DFT results

Crystal & Space group & Case & Method & Computed smallest direct gap [eV] \\
\hline
SnGeSi6 & I-4 & - & DFT-PBEsol & 0.447 \\
Tl$_3$AsS$_3$ & R3m, #160 & (0001) plane strained biaxially by +1.6%, remaining dimensions unchanged & DFT (LDA) & 0.553 \\
Mg$_3$BN$_3$ (magnesium boronitride) & P4/mmm, #123 & under uniaxial strain of +1% in the [001] direction & vdW-DF2 & 0.655 \\
ordered Mg$_{0.5}$Zn$_{0.5}$PbTe$_2$ & Pmm2, #25 & - & vdW-DF3-opt2 & 0.654 \\